Simulation summary

A neutral Va_Y center in Pt₆YB₂ in #191 (54-atom host supercell) was studied in r2SCAN, where its mean outward shift of the defect site's first shell of neighbours equals 0.007 Å and its largest shift of a host atom equals 0.025 Å.
A neutral Heᵢ center in InCu₂O₄ in #88 (28-atom host supercell) was studied in HSE06, where its net spin moment of the cell equals 3.999 μB and its largest spin moment on one atom equals 0.658 μB.